DFT results

With r2SCAN+SOC, we obtain for a neutral Mg-on-Zn antisite in Mg3Pt4Zn (I4/mmm) (32-atom cell) a DOS within ~0.4 eV of E_F of 0.230 states/eV per atom.

With r2SCAN+SOC, we obtain for the (11-20) surface of Ta2W (P-3m1) (9.1 Å film) an E_vac − E_F of 4.79 eV.